{"formula": "La2MgAl", "sg": "Fm-3m", "xc": "DFT (r2SCAN)", "mean La Bader volume [Å3]": 28.4, "mean Mg Bader volume [Å3]": 22.6, "mean Al Bader volume [Å3]": 37.7}
{"formula": "Sr4SnO6", "sg": "R-3c", "xc": "DFT (r2SCAN)", "mean Sr Bader volume [Å3]": 16.9, "mean Sn Bader volume [Å3]": 9.9, "mean O Bader volume [Å3]": 15.4}
{"formula": "Al3PtSc2", "sg": "R-3m", "xc": "DFT (r2SCAN)", "mean Sc Bader volume [Å3]": 12.0, "mean Pt Bader volume [Å3]": 33.4, "mean Al Bader volume [Å3]": 15.4}
{"formula": "(HBr)2(Se2Br2)", "sg": "P1", "xc": "r²SCAN+rVV10", "mean H Bader volume [Å3]": 5.2, "mean Se Bader volume [Å3]": 27.0, "mean Br Bader volume [Å3]": 37.6}
{"formula": "Ca3Zn2In2", "sg": "Cmmm", "xc": "DFT (r2SCAN)", "mean Ca Bader volume [Å3]": 15.4, "mean Zn Bader volume [Å3]": 24.8, "mean In Bader volume [Å3]": 41.2}
{"formula": "FeLi3H7", "sg": "Cm", "xc": "DFT (r2SCAN)", "mean Li Bader volume [Å3]": 3.5, "mean Fe Bader volume [Å3]": 10.7, "mean H Bader volume [Å3]": 7.7}
{"formula": "V3Br8", "sg": "R-3m", "xc": "r²SCAN+U+rVV10", "mean V Bader volume [Å3]": 10.8, "mean Br Bader volume [Å3]": 32.6}
{"formula": "Cs3YbBr6", "sg": "P42/m", "xc": "r²SCAN+rVV10", "mean Cs Bader volume [Å3]": 37.7, "mean Yb Bader volume [Å3]": 14.6, "mean Br Bader volume [Å3]": 40.1}